Calculated properties

[DFT-PBEsol] zinc-blende ZnS (space group F-43m): shear modulus (VRH average) = 34.95 GPa, Hill Young's modulus EH = 91.39 GPa, elastic stiffness constant C11 = 107.2 GPa, elastic stiffness constant C12 = 64.95 GPa, elastic stiffness constant C44 = 48.99 GPa; vs lab value: shear modulus 31.5 GPa (sphalerite, 298 K, isotropic average), Young's modulus 73.8 GPa (multispectral grade, hot isostatically pressed), C11 107 GPa (cubic), C12 65 GPa (cubic, single crystal), C44 45.1 GPa (cubic, single crystal, 298 K, adiabatic)